Relaxed structures from a DFT study of Hf on Ga's site in Ga3AlAs4 (P-43m)

They can include metastable forms and reference structures, such as a clean host or a free molecule. Learned potentials proposed many of the starting structures, and made any amorphous part.

A periodic cell (Al6As24Ga17Hf, charge +1), relaxed in r2SCAN with forces of up to 0.11 eV/Å left:
48
Lattice="-5.6712 -5.6712 5.6712 -5.6712 5.6712 5.6712 -5.6712 0 -11.3425" pbc="T T T"
As -7.147 1.352 -7.039
Ga -8.468 -2.819 -5.7
Al -5.646 -0.019 -5.648
Ga -8.546 2.853 -5.641
As -9.873 -4.309 -4.295
As -7.073 -1.428 -4.243
As -9.934 1.413 -4.243
As -4.244 1.411 -4.246
Ga -8.452 0.04 -2.858
Hf -11.345 -2.808 -2.825
Ga -2.834 -0.018 -2.837
Ga -11.341 2.845 -2.835
As -4.248 -1.417 -1.408
As -12.747 1.416 -1.426
As -7.063 1.431 -1.411
As -9.92 4.247 -1.412
As -9.845 -1.345 -1.346
Ga -8.462 -2.862 0.041
Al -11.347 0.034 0.032
Al -5.665 -0.005 -0.004
Ga -8.503 2.828 0
As -12.741 -1.432 1.409
As -7.074 -1.406 1.429
As -9.916 1.43 1.434
As -4.26 1.413 1.417
As -7.089 4.253 1.407
Ga -11.326 -2.836 2.832
Ga -5.68 -2.839 2.838
Ga -8.503 -0.001 2.835
Ga -2.87 -0.046 2.811
Ga -5.68 2.837 2.817
Ga -14.14 -0.041 2.86
Ga -11.328 2.837 2.853
As -7.094 -4.26 4.244
As -9.933 -1.403 4.243
As -7.09 1.431 4.236
As -4.267 4.247 4.244
As -4.27 -1.434 4.265
As -12.747 1.414 4.254
Ga -8.548 -2.863 5.627
Al -5.663 0.034 5.64
Al -11.347 -0.004 5.675
Ga -8.506 2.828 5.668
Al -5.694 5.655 5.65
As -7.159 -1.352 7.018
As -9.943 1.43 7.081
As -7.088 4.245 7.082
Ga -8.552 0.038 8.526

A periodic cell (Al6As24Ga17Hf, charge -1, atomic moments summing to 1.1 μB), relaxed in r2SCAN:
48
Lattice="-5.6712 -5.6712 5.6712 -5.6712 5.6712 5.6712 -5.6712 0 -11.3425" pbc="T T T"
As -7.084 -1.412 -9.92
As -9.939 -1.439 -7.061
As -7.167 1.341 -7.01
Ga -8.462 -2.851 -5.691
Al -5.674 -0.024 -5.65
Ga -8.551 2.824 -5.651
As -9.857 -4.308 -4.316
As -7.071 -1.435 -4.237
As -9.944 1.409 -4.233
Hf -11.352 -2.829 -2.824
Ga -5.667 -2.835 -2.803
Ga -8.47 0.02 -2.834
Ga -2.835 -0.013 -2.836
Ga -11.341 2.838 -2.833
As -4.25 -1.412 -1.399
As -12.736 1.407 -1.434
As -7.055 1.441 -1.425
As -9.922 4.26 -1.424
As -9.838 -1.352 -1.344
Ga -8.465 -2.836 0.03
Al -11.317 0.023 0.013
Al -5.668 0.005 0.005
Ga -8.506 2.839 -0.014
As -9.906 -4.266 1.413
As -12.742 -1.435 1.386
As -7.069 -1.409 1.444
As -9.921 1.445 1.437
As -4.252 1.409 1.409
As -7.088 4.256 1.404
Ga -11.327 -2.833 2.805
Ga -14.145 -0.028 2.812
Ga -8.505 0.01 2.833
Ga -5.667 2.838 2.81
Ga -5.684 -2.834 2.862
Ga -2.867 -0.036 2.852
As -9.943 -1.409 4.224
As -7.085 1.439 4.233
As -4.265 4.245 4.242
As -7.105 -4.266 4.254
As -12.754 1.405 4.265
Ga -8.541 -2.832 5.635
Al -11.341 0.001 5.669
Al -5.684 0.02 5.658
Ga -8.498 2.838 5.679
Al -5.664 5.659 5.657
As -7.17 -1.351 7.013
As -9.953 1.444 7.091
Ga -8.537 0.027 8.498

A periodic cell (Al6As24Ga17Hf, charge -3, atomic moments summing to 1.1 μB), relaxed in r2SCAN:
48
Lattice="-5.6712 -5.6712 5.6712 -5.6712 5.6712 5.6712 -5.6712 0 -11.3425" pbc="T T T"
As -9.952 -1.442 -7.06
As -7.224 1.303 -6.953
Ga -8.46 -2.853 -5.696
Al -5.662 -0.031 -5.64
Ga -8.553 2.844 -5.638
As -9.87 -4.286 -4.328
As -4.243 1.408 -4.264
As -7.068 -1.449 -4.237
As -9.944 1.417 -4.227
As -12.74 4.248 -4.249
Hf -11.399 -2.917 -2.782
Ga -8.478 0.009 -2.824
Ga -2.839 -0.001 -2.835
Ga -11.338 2.813 -2.82
As -9.865 -1.406 -1.388
As -4.263 -1.392 -1.401
As -12.737 1.397 -1.435
As -7.059 1.46 -1.415
As -9.921 4.262 -1.427
Ga -8.472 -2.813 0.022
Al -11.3 0.008 -0.021
Al -5.659 0.03 0.004
Ga -8.512 2.854 -0.004
As -12.718 -1.432 1.381
As -7.057 -1.374 1.444
As -9.927 1.427 1.428
As -4.233 1.406 1.415
As -7.085 4.277 1.41
Ga -11.323 -2.83 2.811
Ga -2.873 -0.059 2.842
Ga -14.146 -0.016 2.788
Ga -8.495 0.024 2.835
Ga -5.662 2.837 2.801
Ga -5.688 -2.824 2.86
Ga -11.345 2.818 2.871
As -9.944 -1.384 4.228
As -7.074 1.439 4.237
As -4.26 4.246 4.236
As -7.1 -4.263 4.26
As -12.774 1.394 4.265
Ga -8.523 -2.808 5.648
Al -11.347 0.017 5.669
Al -5.68 0.021 5.669
Ga -8.492 2.864 5.662
Al -5.662 5.659 5.65
As -7.113 -1.379 7.029
As -9.953 1.467 7.079
Ga -8.521 0.022 8.465

A periodic cell (Al6As24Ga17Hf, charge -3, atomic moments summing to 1.9 μB), relaxed in r2SCAN with forces of up to 0.11 eV/Å left:
48
Lattice="-5.6712 -5.6712 5.6712 -5.6712 5.6712 5.6712 -5.6712 0 -11.3425" pbc="T T T"
As -7.081 -1.394 -9.901
As -7.222 1.309 -6.97
Ga -8.455 -2.857 -5.7
Al -5.675 -0.015 -5.648
Ga -8.561 2.816 -5.637
As -9.82 -4.318 -4.322
As -7.08 -1.438 -4.234
As -9.958 1.395 -4.227
Hf -11.394 -2.921 -2.837
Ga -5.68 -2.842 -2.801
Ga -8.495 -0.007 -2.8
Ga -2.829 -0.003 -2.841
Ga -11.332 2.834 -2.829
As -9.9 -1.42 -1.384
As -4.262 -1.403 -1.401
As -12.714 1.396 -1.441
As -7.058 1.461 -1.42
As -9.918 4.288 -1.431
Ga -8.474 -2.803 0.012
Al -16.997 0.003 -0.002
Al -11.294 -0.001 -0.001
Al -5.672 0.024 0.006
Ga -8.506 2.868 -0.013
As -9.905 -4.262 1.403
As -12.725 -1.453 1.377
As -4.24 1.411 1.41
As -9.92 1.452 1.428
As -7.067 4.267 1.402
As -7.075 -1.38 1.452
Ga -11.317 -2.834 2.8
Ga -14.108 -0.025 2.796
Ga -8.501 0.042 2.837
Ga -5.655 2.836 2.812
Ga -5.7 -2.838 2.857
Ga -2.896 -0.034 2.868
As -9.947 -1.387 4.207
As -7.079 1.457 4.243
As -4.256 4.244 4.246
As -7.101 -4.266 4.267
As -4.288 -1.458 4.285
As -12.759 1.403 4.274
Ga -8.535 -2.813 5.639
Al -11.331 0.014 5.664
Al -5.695 0.015 5.664
Ga -8.486 2.868 5.681
As -7.136 -1.386 7.013
As -9.947 1.463 7.086
Ga -8.508 0.019 8.476

A periodic cell (Al6As24Ga17Hf, charge -2, atomic moments summing to 0.7 μB), relaxed in r2SCAN:
48
Lattice="-5.6712 -5.6712 5.6712 -5.6712 5.6712 5.6712 -5.6712 0 -11.3425" pbc="T T T"
Ga -8.522 -0.03 -8.483
As -9.934 -1.432 -7.062
As -7.154 1.355 -6.991
Ga -8.46 -2.859 -5.698
Al -5.663 -0.03 -5.649
Ga -8.556 2.822 -5.647
As -9.885 -4.277 -4.32
As -4.234 1.404 -4.259
As -7.059 -1.453 -4.245
As -9.942 1.405 -4.228
As -12.751 4.251 -4.246
Hf -11.36 -2.818 -2.811
Ga -8.463 0.006 -2.838
Ga -2.838 -0.012 -2.836
Ga -11.341 2.82 -2.832
As -4.258 -1.398 -1.399
As -12.738 1.396 -1.436
As -7.058 1.45 -1.428
As -9.923 4.256 -1.43
As -9.836 -1.362 -1.339
Ga -8.455 -2.838 0.031
Al -11.315 0.024 0.008
Al -5.67 0.013 0.005
Ga -8.507 2.85 -0.012
As -12.746 -1.426 1.381
As -7.062 -1.398 1.448
As -9.918 1.44 1.433
As -4.247 1.399 1.413
As -7.086 4.268 1.41
Ga -11.331 -2.823 2.793
Ga -14.161 -0.013 2.796
Ga -8.506 0.005 2.834
Ga -5.669 2.83 2.806
Ga -5.68 -2.824 2.869
Ga -11.335 2.825 2.873
As -9.951 -1.403 4.225
As -7.087 1.433 4.238
As -4.274 4.237 4.249
As -7.102 -4.271 4.252
As -12.758 1.393 4.266
Ga -8.545 -2.839 5.631
Al -11.342 0.005 5.672
Al -5.678 0.022 5.657
Ga -8.499 2.851 5.674
Al -5.671 5.657 5.659
As -7.163 -1.364 7.004
As -9.951 1.452 7.092
Ga -8.539 0.015 8.492

A periodic cell (Al6As24Ga17Hf, charge -2, atomic moments summing to 1.5 μB), relaxed in r2SCAN:
48
Lattice="-5.6712 -5.6712 5.6712 -5.6712 5.6712 5.6712 -5.6712 0 -11.3425" pbc="T T T"
As -7.08 -1.409 -9.925
As -7.225 1.302 -6.969
Ga -8.46 -2.841 -5.692
Al -5.674 -0.025 -5.641
Ga -8.547 2.853 -5.64
As -9.842 -4.314 -4.333
As -7.083 -1.432 -4.227
As -9.943 1.424 -4.229
Hf -11.384 -2.928 -2.801
Ga -5.677 -2.845 -2.806
Ga -8.491 0.02 -2.817
Ga -2.836 -0.002 -2.835
Ga -11.339 2.841 -2.828
As -9.877 -1.395 -1.39
As -4.257 -1.41 -1.404
As -12.733 1.41 -1.442
As -7.057 1.453 -1.416
As -9.92 4.271 -1.422
Ga -8.481 -2.811 0.017
Al -11.309 0.011 -0.019
Al -5.661 0.023 0.003
Ga -8.51 2.846 -0.008
As -9.909 -4.263 1.406
As -12.715 -1.436 1.391
As -7.066 -1.387 1.439
As -9.93 1.437 1.43
As -4.237 1.409 1.411
As -7.084 4.263 1.405
Ga -11.314 -2.842 2.817
Ga -2.886 -0.064 2.848
Ga -14.134 -0.027 2.804
Ga -8.495 0.034 2.834
Ga -5.661 2.837 2.803
Ga -5.695 -2.837 2.854
As -9.933 -1.392 4.228
As -7.07 1.443 4.237
As -7.104 -4.26 4.264
As -4.29 -1.45 4.285
As -12.766 1.405 4.267
Ga -8.521 -2.808 5.652
Al -11.343 0.015 5.668
Al -5.681 0.017 5.676
Ga -8.496 2.848 5.669
As -7.119 -1.372 7.038
As -9.953 1.456 7.083
Ga -8.516 0.027 8.472
As -9.925 -1.421 9.899
Al -11.326 -0.013 11.319

A periodic cell (Al6As24Ga17Hf, atomic moments summing to 0.6 μB), relaxed in r2SCAN with forces of up to 0.17 eV/Å left:
48
Lattice="-5.6712 -5.6712 5.6712 -5.6712 5.6712 5.6712 -5.6712 0 -11.3425" pbc="T T T"
As -7.15 1.348 -7.032
Ga -8.472 -2.834 -5.689
Al -5.654 -0.018 -5.655
Ga -8.541 2.84 -5.652
As -9.873 -4.311 -4.298
As -7.07 -1.427 -4.245
As -9.932 1.416 -4.24
Hf -11.346 -2.813 -2.822
Ga -8.45 0.04 -2.841
Ga -2.833 -0.014 -2.836
Ga -11.342 2.836 -2.834
As -4.254 -1.415 -1.41
As -9.838 -1.342 -1.357
As -12.752 1.414 -1.43
As -7.048 1.447 -1.417
As -9.923 4.25 -1.418
Ga -8.462 -2.851 0.019
Al -11.338 0.028 0.012
Al -5.665 0.003 0
Ga -8.503 2.835 -0.007
As -9.904 -4.264 1.413
As -12.727 -1.44 1.394
As -7.081 -1.402 1.426
As -9.918 1.432 1.428
As -4.254 1.401 1.425
As -7.083 4.254 1.411
Ga -11.31 -2.832 2.817
Ga -2.867 -0.053 2.847
Ga -14.145 -0.046 2.821
Ga -8.506 0.003 2.834
Ga -5.673 2.832 2.819
Ga -5.698 -2.832 2.853
Ga -11.334 2.834 2.851
As -9.929 -1.402 4.247
As -12.751 1.4 4.245
As -7.09 1.43 4.24
As -4.268 4.247 4.246
As -7.102 -4.264 4.257
As -4.284 -1.442 4.28
Ga -8.542 -2.85 5.649
Al -11.346 0.003 5.673
Al -5.672 0.028 5.659
Ga -8.506 2.833 5.673
Al -5.683 5.656 5.658
As -7.163 -1.347 7.029
As -9.96 1.448 7.087
As -7.086 4.247 7.087
Ga -8.557 0.038 8.505

A periodic cell (Al12As48Ga35Hf, charge +1), relaxed in r2SCAN:
96
Lattice="5.6712 11.3425 5.6712 5.6712 5.6712 -11.3425 -5.6712 11.3425 -5.6712" pbc="T T T"
As 1.412 15.588 -12.752
Ga 2.846 14.183 -11.333
Al 0.008 16.988 -11.312
Ga 2.876 19.826 -11.294
As 4.18 9.991 -9.987
As 1.403 12.776 -9.933
As -1.422 15.587 -9.918
As 4.258 15.605 -9.921
As 1.412 18.428 -9.915
As 4.27 21.278 -9.91
As 7.087 24.101 -9.924
Hf 5.67 8.508 -8.506
Ga 2.793 11.39 -8.478
Ga 0.001 14.185 -8.502
Ga 5.674 14.19 -8.503
Ga 2.84 17.014 -8.498
Ga 5.673 19.838 -8.505
Ga 2.832 22.684 -8.499
Ga 5.672 25.513 -8.506
As 1.401 9.927 -7.088
As -1.404 12.751 -7.098
As 4.257 12.771 -7.083
As 1.418 15.599 -7.086
As 7.088 15.604 -7.085
As 4.253 18.433 -7.085
As 1.414 21.271 -7.084
As 7.074 21.278 -7.099
As 4.255 24.101 -7.088
As 4.174 7.028 -7.024
As 7.161 9.991 -7.026
Al 0.001 11.35 -5.661
Ga -2.791 14.209 -5.714
Ga 2.833 14.185 -5.666
Ga 8.501 14.178 -5.675
Al 0.008 17.02 -5.677
Al 5.663 17.012 -5.674
Ga 2.833 19.85 -5.673
Ga 8.466 19.823 -5.717
Al 5.665 22.685 -5.669
Ga 2.789 8.536 -5.623
Al 5.661 11.375 -5.64
As -1.405 9.914 -4.259
As -4.18 12.698 -4.32
As 1.417 12.764 -4.251
As -1.404 15.603 -4.254
As 4.252 15.601 -4.255
As 9.927 15.59 -4.257
As 1.421 18.427 -4.259
As 7.075 18.432 -4.255
As 4.249 21.273 -4.259
As 1.401 7.08 -4.236
As 4.255 9.934 -4.246
As 7.091 12.773 -4.238
Ga 8.459 16.968 -2.86
Ga -2.794 17.064 -2.861
Ga 0.01 19.852 -2.853
Ga 2.845 5.677 -2.832
Ga 0.005 8.513 -2.824
Ga 5.671 8.512 -2.828
Ga -2.795 11.301 -2.806
Ga 2.832 11.35 -2.827
Ga 0.013 14.186 -2.83
Ga 5.654 14.177 -2.834
Ga 2.836 17.015 -2.836
Ga 5.655 19.851 -2.839
Ga 2.833 22.689 -2.841
As 1.413 4.261 -1.424
As -1.425 7.1 -1.427
As 4.256 7.093 -1.413
As 1.418 9.931 -1.411
As -1.405 12.763 -1.415
As 4.25 12.759 -1.411
As 1.421 15.604 -1.412
As 7.067 15.584 -1.407
As 4.251 18.433 -1.416
As -1.398 18.45 -1.413
As 1.422 21.259 -1.43
Al 0.011 5.705 -0.028
Ga 2.842 8.516 -0.001
Al 0.007 11.344 0.006
Al 5.67 11.345 -0.001
Ga 2.836 14.18 0.002
Ga 8.506 14.173 -0.003
Al 0.005 17.015 -0.002
Al 5.662 17.018 0
Ga 2.832 19.846 0.001
As 1.414 7.101 1.414
As 4.258 9.931 1.415
As 1.42 12.76 1.416
As 7.086 12.761 1.414
As 4.255 15.599 1.415
Ga 2.833 11.339 2.829
Ga 5.672 14.18 2.826
Ga 2.837 17.012 2.83
As 4.258 12.757 4.244
Al 5.66 11.312 5.64

A periodic cell (Al12As48Ga35Hf, charge -1, atomic moments summing to 1.1 μB), relaxed in r2SCAN:
96
Lattice="5.6712 11.3425 5.6712 5.6712 5.6712 -11.3425 -5.6712 11.3425 -5.6712" pbc="T T T"
Ga 2.832 11.342 -14.176
Ga 0.001 14.182 -14.173
As 1.413 15.601 -12.752
As 4.254 18.43 -12.756
Ga 2.828 14.18 -11.341
Al -0.015 16.999 -11.324
Al 5.666 17.012 -11.346
Ga 2.856 19.863 -11.324
As 4.186 9.988 -9.988
As 1.392 12.78 -9.932
As 7.086 12.755 -9.924
As -1.425 15.59 -9.91
As 4.254 15.596 -9.924
As 1.417 18.43 -9.928
As 7.082 18.422 -9.923
As 4.272 21.274 -9.911
Hf 5.668 8.513 -8.503
Ga -2.823 11.342 -8.507
Ga 2.804 11.365 -8.517
Ga -0.003 14.184 -8.51
Ga 5.671 14.174 -8.504
Ga 2.83 17.012 -8.509
Ga 5.669 19.847 -8.507
Ga 2.834 22.689 -8.506
As 1.415 9.919 -7.088
As -1.386 12.75 -7.105
As 4.254 12.755 -7.087
As 1.417 15.595 -7.085
As 7.088 15.594 -7.084
As 4.255 18.423 -7.09
As 9.921 18.424 -7.083
As 1.413 21.269 -7.089
As 7.064 21.271 -7.103
As 4.249 24.106 -7.085
As 4.184 7.024 -7.024
As 7.149 9.997 -7.029
Ga 2.829 2.834 -5.664
Al -0.01 5.668 -5.658
Ga -2.828 8.506 -5.671
Al 0.011 11.334 -5.676
Ga -2.807 14.158 -5.691
Ga 2.837 14.171 -5.673
Ga 8.513 14.179 -5.665
Al -0.005 17.003 -5.673
Al 5.673 17.011 -5.668
Ga 2.835 19.845 -5.679
Ga 8.478 19.856 -5.693
Al 5.665 22.687 -5.673
Ga 2.804 8.487 -5.638
Al 5.682 11.362 -5.649
As -1.392 9.912 -4.262
As 4.255 9.926 -4.254
As -4.194 12.695 -4.314
As 1.416 12.756 -4.253
As -1.413 15.596 -4.252
As 4.251 15.596 -4.256
As 9.928 15.596 -4.254
As 1.42 18.419 -4.266
As 7.085 18.423 -4.255
As 4.255 21.264 -4.262
As 1.389 7.076 -4.223
As 7.079 12.781 -4.232
Ga 0.023 19.854 -2.85
Ga -0.002 2.83 -2.825
Ga 2.824 5.662 -2.824
Ga -0.006 8.506 -2.827
Ga 5.668 8.502 -2.838
Ga -2.811 11.316 -2.846
Ga 2.832 11.331 -2.836
Ga -0.001 14.176 -2.832
Ga 5.652 14.177 -2.818
Ga -2.802 17.042 -2.823
Ga 2.838 17.01 -2.834
Ga 8.479 16.981 -2.821
Ga 5.672 19.846 -2.839
As 1.409 4.251 -1.404
As -1.423 7.103 -1.425
As 4.251 7.084 -1.414
As 1.415 9.924 -1.412
As 4.242 12.748 -1.409
As 1.415 15.598 -1.411
As 7.057 15.58 -1.4
As 4.256 18.426 -1.416
As -1.384 18.459 -1.417
As 1.428 21.26 -1.431
Al -0.016 5.689 -0.014
Ga 2.831 8.499 0.005
Al 5.669 11.339 0.003
Ga 2.83 14.173 0.008
Al 0.005 17.02 0.003
Al 0.012 22.663 -0.017
As 4.254 9.922 1.414
As 7.085 12.753 1.423
As 4.249 15.591 1.424
As 1.419 18.435 1.419
Ga 2.838 11.339 2.838

A periodic cell (Al12As48Ga35Hf, atomic moments summing to 0.6 μB), relaxed in r2SCAN:
96
Lattice="5.6712 11.3425 5.6712 5.6712 5.6712 -11.3425 -5.6712 11.3425 -5.6712" pbc="T T T"
Ga 0.001 14.181 -14.175
As 4.244 12.769 -12.762
As 1.421 15.597 -12.758
Ga 2.836 14.183 -11.334
Al 0.008 17.003 -11.328
Ga 2.867 19.853 -11.318
As 4.182 9.992 -9.982
As 1.394 12.778 -9.932
As -1.423 15.601 -9.924
As 4.261 15.602 -9.923
As 1.42 18.435 -9.923
As 7.089 18.429 -9.916
As 4.273 21.276 -9.917
Hf 5.668 8.512 -8.504
Ga -2.824 11.348 -8.507
Ga 2.798 11.377 -8.502
Ga -0.003 14.192 -8.514
Ga 5.674 14.18 -8.504
Ga 2.837 17.014 -8.506
Ga 5.673 19.852 -8.506
Ga 2.834 22.685 -8.506
Ga 8.503 22.681 -8.504
As 1.407 9.927 -7.085
As -1.391 12.76 -7.101
As 4.254 12.764 -7.085
As 1.414 15.601 -7.09
As 7.087 15.598 -7.085
As 4.257 18.432 -7.093
As 9.922 18.43 -7.089
As 1.413 21.27 -7.089
As 7.069 21.272 -7.091
As 4.245 24.11 -7.089
As 4.174 7.024 -7.028
As 7.163 9.995 -7.037
Ga -2.828 8.51 -5.669
Al 0.006 11.344 -5.669
Al 5.67 11.36 -5.657
Ga -2.797 14.183 -5.697
Ga 2.831 14.18 -5.673
Ga 8.509 14.179 -5.671
Al 0.007 17.02 -5.673
Al 5.663 17.008 -5.674
Ga 8.475 19.845 -5.694
Ga 2.837 19.85 -5.679
Al 5.659 22.692 -5.674
Ga 2.8 8.507 -5.635
As -1.395 9.915 -4.253
As 4.255 9.931 -4.252
As -4.181 12.7 -4.313
As 1.42 12.758 -4.253
As -1.398 15.604 -4.256
As 4.252 15.594 -4.255
As 9.923 15.597 -4.252
As 1.423 18.435 -4.259
As 7.069 18.427 -4.26
As 4.254 21.268 -4.26
As 1.397 7.078 -4.233
As 7.084 12.769 -4.245
Ga -0.001 2.838 -2.83
Ga 2.835 5.672 -2.828
Ga -0.001 8.501 -2.826
Ga 5.67 8.509 -2.837
Ga -2.797 11.319 -2.829
Ga 2.831 11.337 -2.83
Ga 0.01 14.18 -2.833
Ga 5.659 14.174 -2.829
Ga 2.835 17.013 -2.838
Ga 8.463 16.98 -2.837
Ga -2.787 17.053 -2.837
Ga 5.664 19.849 -2.837
Ga 0.021 19.862 -2.84
As 1.414 4.257 -1.409
As 4.256 7.09 -1.416
As 1.415 9.919 -1.412
As -1.399 12.761 -1.408
As 4.247 12.755 -1.415
As 1.419 15.601 -1.413
As 7.058 15.585 -1.403
As 4.251 18.428 -1.418
As -1.383 18.456 -1.41
As 1.428 21.275 -1.419
Al 0.001 5.695 -0.013
Ga 2.842 8.509 0.004
Al 0.01 11.342 0.005
Al 5.672 11.345 -0.001
Ga 2.831 14.175 0.003
Ga 8.498 14.178 0.005
Al 0.014 17.021 0.005
Al 5.656 17.014 0.01
As 1.421 7.092 1.419
As 4.264 9.928 1.416
As 7.084 12.757 1.425
As 4.247 15.591 1.422
As 1.425 18.441 1.422
Ga 2.839 11.336 2.836
Al 5.665 11.328 5.658

A periodic cell (Al6As24Ga17Hf, charge +1), relaxed in HSE06 with forces of up to 0.16 eV/Å left:
48
Lattice="-5.6712 -5.6712 5.6712 -5.6712 5.6712 5.6712 -5.6712 0 -11.3425" pbc="T T T"
As -7.164 1.332 -7.019
Ga -8.464 -2.812 -5.705
Al -5.643 -0.028 -5.641
Ga -8.548 2.858 -5.636
As -9.854 -4.332 -4.318
As -7.075 -1.429 -4.239
As -9.935 1.415 -4.245
As -4.245 1.411 -4.246
Ga -8.451 0.047 -2.857
Hf -11.345 -2.817 -2.827
Ga -2.833 -0.017 -2.837
Ga -11.341 2.844 -2.835
As -4.248 -1.416 -1.409
As -12.747 1.417 -1.424
As -7.062 1.433 -1.411
As -9.92 4.244 -1.411
As -9.832 -1.333 -1.331
Ga -8.456 -2.864 0.048
Al -11.346 0.04 0.038
Al -5.665 -0.005 -0.004
Ga -8.501 2.829 0.002
As -12.74 -1.429 1.41
As -7.072 -1.405 1.431
As -9.914 1.433 1.436
As -4.262 1.414 1.413
As -7.089 4.255 1.408
Ga -11.327 -2.836 2.831
Ga -5.68 -2.839 2.839
Ga -8.503 -0.001 2.835
Ga -2.875 -0.047 2.805
Ga -5.681 2.838 2.816
Ga -14.135 -0.044 2.866
Ga -11.327 2.837 2.855
As -7.093 -4.261 4.244
As -9.936 -1.403 4.24
As -7.092 1.433 4.235
As -4.264 4.244 4.24
As -4.27 -1.43 4.263
As -12.746 1.415 4.257
Ga -8.553 -2.864 5.62
Al -5.664 0.039 5.634
Al -5.697 5.645 5.643
Al -11.345 -0.005 5.675
Ga -8.508 2.829 5.666
As -7.175 -1.337 7.003
As -9.944 1.432 7.081
As -7.089 4.242 7.083
Ga -8.557 0.045 8.527

A periodic cell (Al6As24Ga17Hf, charge -1, net moment 2 μB), relaxed in HSE06:
48
Lattice="-5.6712 -5.6712 5.6712 -5.6712 5.6712 5.6712 -5.6712 0 -11.3425" pbc="T T T"
As -7.084 -1.412 -9.92
As -9.939 -1.439 -7.061
As -7.167 1.341 -7.01
Ga -8.462 -2.851 -5.691
Al -5.674 -0.024 -5.65
Ga -8.551 2.824 -5.651
As -9.857 -4.308 -4.316
As -7.071 -1.435 -4.237
As -9.944 1.409 -4.233
Hf -11.352 -2.829 -2.824
Ga -5.667 -2.835 -2.803
Ga -8.47 0.02 -2.834
Ga -2.835 -0.013 -2.836
Ga -11.341 2.838 -2.833
As -4.25 -1.412 -1.399
As -12.736 1.407 -1.434
As -7.055 1.441 -1.425
As -9.922 4.26 -1.424
As -9.838 -1.352 -1.344
Ga -8.465 -2.836 0.03
Al -11.317 0.023 0.013
Al -5.668 0.005 0.005
Ga -8.506 2.839 -0.014
As -9.906 -4.266 1.413
As -12.742 -1.435 1.386
As -7.069 -1.409 1.444
As -9.921 1.445 1.437
As -4.252 1.409 1.409
As -7.088 4.256 1.404
Ga -11.327 -2.833 2.805
Ga -14.145 -0.028 2.812
Ga -8.505 0.01 2.833
Ga -5.667 2.838 2.81
Ga -5.684 -2.834 2.862
Ga -2.867 -0.036 2.852
As -9.943 -1.409 4.224
As -7.085 1.439 4.233
As -4.265 4.245 4.242
As -7.105 -4.266 4.254
As -12.754 1.405 4.265
Ga -8.541 -2.832 5.635
Al -11.341 0.001 5.669
Al -5.684 0.02 5.658
Ga -8.498 2.838 5.679
Al -5.664 5.659 5.657
As -7.17 -1.351 7.013
As -9.953 1.444 7.091
Ga -8.537 0.027 8.498

A periodic cell (Al6As24Ga17Hf, net moment 1 μB), relaxed in HSE06 with forces of up to 0.16 eV/Å left:
48
Lattice="-5.6712 -5.6712 5.6712 -5.6712 5.6712 5.6712 -5.6712 0 -11.3425" pbc="T T T"
As -7.169 1.325 -7.021
Ga -8.471 -2.83 -5.692
Al -5.656 -0.026 -5.655
Ga -8.543 2.832 -5.65
As -9.84 -4.343 -4.322
As -7.065 -1.431 -4.239
As -9.939 1.419 -4.234
Hf -11.335 -2.821 -2.831
Ga -8.444 0.046 -2.845
Ga -2.829 -0.011 -2.838
Ga -11.347 2.841 -2.83
As -4.251 -1.412 -1.412
As -12.752 1.413 -1.426
As -7.043 1.447 -1.424
As -9.915 4.247 -1.419
As -9.812 -1.324 -1.345
Ga -8.459 -2.846 0.029
Al -11.33 0.028 0.015
Al -5.666 0.003 -0.001
Ga -8.495 2.834 -0.009
As -9.906 -4.268 1.409
As -12.729 -1.442 1.388
As -7.077 -1.4 1.434
As -9.915 1.437 1.426
As -4.257 1.402 1.423
As -7.08 4.254 1.409
Ga -11.311 -2.832 2.81
Ga -14.132 -0.052 2.824
Ga -2.878 -0.056 2.848
Ga -8.508 0.007 2.835
Ga -5.668 2.838 2.821
Ga -5.703 -2.838 2.853
Ga -11.331 2.831 2.855
As -9.934 -1.406 4.239
As -7.085 1.431 4.236
As -4.261 4.249 4.246
As -7.105 -4.263 4.265
As -4.292 -1.445 4.276
As -12.751 1.404 4.253
Ga -8.548 -2.843 5.648
Al -11.342 0.003 5.671
Al -5.674 0.029 5.659
Ga -8.508 2.831 5.667
Al -5.685 5.647 5.657
As -7.185 -1.328 7.019
As -9.962 1.452 7.085
As -7.097 4.245 7.088
Ga -8.563 0.048 8.503

A periodic cell (Al6As24Ga17Hf, charge -3, net moment 4 μB), relaxed in HSE06:
48
Lattice="-5.6712 -5.6712 5.6712 -5.6712 5.6712 5.6712 -5.6712 0 -11.3425" pbc="T T T"
As -7.082 -1.397 -9.905
As -9.955 -1.457 -7.047
As -7.214 1.314 -6.976
Ga -8.451 -2.862 -5.699
Al -5.675 -0.01 -5.651
Ga -8.564 2.808 -5.641
As -9.813 -4.327 -4.338
As -7.077 -1.436 -4.234
As -9.955 1.388 -4.222
Hf -11.379 -2.93 -2.84
Ga -5.679 -2.837 -2.801
Ga -8.493 -0.007 -2.795
Ga -2.835 -0.005 -2.84
Ga -11.337 2.824 -2.831
As -9.893 -1.411 -1.376
As -4.263 -1.4 -1.397
As -12.716 1.386 -1.44
As -7.054 1.461 -1.423
As -9.923 4.279 -1.432
Ga -8.479 -2.799 0.014
Al -17 0.002 -0.006
Al -11.291 0 0.002
Al -5.676 0.022 0.009
Ga -8.505 2.868 -0.014
As -9.906 -4.259 1.402
As -12.731 -1.454 1.373
As -4.237 1.407 1.408
As -9.924 1.46 1.428
As -7.067 4.272 1.402
As -7.072 -1.383 1.456
Ga -11.317 -2.828 2.799
Ga -14.117 -0.026 2.798
Ga -8.5 0.047 2.836
Ga -5.651 2.838 2.806
Ga -5.696 -2.833 2.864
Ga -2.892 -0.037 2.872
As -9.941 -1.386 4.207
As -7.072 1.462 4.241
As -4.259 4.246 4.244
As -7.104 -4.264 4.265
As -12.764 1.408 4.27
Ga -8.534 -2.807 5.644
Al -11.331 0.015 5.66
Al -5.7 0.012 5.669
Ga -8.491 2.865 5.682
As -7.143 -1.379 7.018
As -9.953 1.462 7.087
Ga -8.516 0.018 8.472
